At the HSE06+D3(BJ) level, VS2H (space group R3m, No. 160) shows a lowest q = 0 optical phonon frequency ν_opt (minus sign if imaginary) of 275.1 1/cm.
According to MACE-MPA-0 (machine-learned potential), CaTiP2O8 (space group C2/m, No. 12) has a lowest q = 0 optical phonon frequency ν_opt (minus sign if imaginary) of 60.94 1/cm.
At the HSE06 level, Ni3Sb (space group I4/mmm, No. 139) shows a lowest q = 0 optical phonon frequency ν_opt (minus sign if imaginary) of 165.7 1/cm.
At the SevenNet-l3i5 (machine-learned potential) level, Re5FeCo4 (space group P4/mmm, No. 123) shows a lowest q = 0 optical phonon frequency ν_opt (minus sign if imaginary) of 50.39 1/cm.
At the PET-OMAD-S (machine-learned potential) level, Ag8Sn (space group I4/mmm, No. 139) shows a lowest q = 0 optical phonon frequency ν_opt (minus sign if imaginary) of 84.48 1/cm.
At the r2SCAN level, MoCo4Pt (space group F-43m) (remark: doubtful: the run may have ended in a false, metastable or unconverged electronic or spin state) shows a lowest q = 0 optical phonon frequency ν_opt (minus sign if imaginary) of -246.7 1/cm.
At the PET-MAD-S 1.6 (machine-learned potential) level, SrAl2S4 (space group I422) shows a lowest q = 0 optical phonon frequency ν_opt (minus sign if imaginary) of 72.68 1/cm.
At the r2SCAN level, Fe6Al2O (space group Fm-3m) (remark: doubtful) shows a lowest q = 0 optical phonon frequency ν_opt (minus sign if imaginary) of -198.3 1/cm.
According to PET-OMAD-S (machine-learned potential), TiPt2Al (space group Fm-3m, No. 225) has a lowest q = 0 optical phonon frequency ν_opt (minus sign if imaginary) of -29.76 1/cm.
At the r2SCAN level, Zr2Hf4TaMoGe4 (space group I4mm, No. 107) shows a lowest q = 0 optical phonon frequency ν_opt (minus sign if imaginary) of 38.66 1/cm.
At the SevenNet-0 (machine-learned potential) level, Fe7Ir (space group I4/mmm, No. 139) shows a lowest q = 0 optical phonon frequency ν_opt (minus sign if imaginary) of 59.37 1/cm.
According to rVV10, C9H6FeO8 (space group P-1, No. 2) (P = 1 GPa) has a lowest q = 0 optical phonon frequency ν_opt (minus sign if imaginary) of 39.51 1/cm.
According to MACE-MPA-0 (machine-learned potential), Fe5Ni6Sn (space group C2/m, No. 12) has a lowest q = 0 optical phonon frequency ν_opt (minus sign if imaginary) of 90.42 1/cm.
According to PBEsol, half-Heusler YNiBi (+2% (001) biaxial strain, out-of-plane dimension fixed) has a lowest q = 0 optical phonon frequency ν_opt (minus sign if imaginary) of 137.8 1/cm.
At the SevenNet-l3i5 (machine-learned potential) level, an atomically thin sheet of InTe shows a lowest q = 0 optical phonon frequency ν_opt (minus sign if imaginary) of 22.27 1/cm.
At the rVV10 level, C5H4Br2OS2 (space group C2/c, No. 15) (P = 2 GPa) shows a lowest q = 0 optical phonon frequency ν_opt (minus sign if imaginary) of 46.56 1/cm.